Simulation summary

r2SCAN predicts that the recoil ejection of Cl from the surface of bare p(2×2) buckled-dimer (100) surface of germanium modified by adding 4.7 chlorine atoms per square nanometer (kick along the outward normal to the Cl atom, which has 1 Cl-Ge bond to the surface and is outermost, 1.28 nm² cell at 0 K) (remark: Bader's method divides the host's own bonds unreliably) has a pre-recoil average Bader net charge of the germanium atoms bonded to it of 0.48 e.